Calculations on a surface Mo atom (bonded to H and 10 Mo; level with the adsorbate-free surface's top heavy atom; one of 4 alike) beside reacted SiH3(NMe2) (split into C2H6NSi (on Mo) and 3 × H (on Mo)) on clean (110) surface of molybdenum (adsorbed at a surface density of 0.89 × 10¹⁴ per cm²) with r2SCAN on r2SCAN+rVV10 geometries (remark: other products may be lower) yield a Bader atomic charge q(Mo) in the electronic ground state of 0.07 e and a Mo Bader charge (core-hole state, incl. hole charge) of -0.37 e.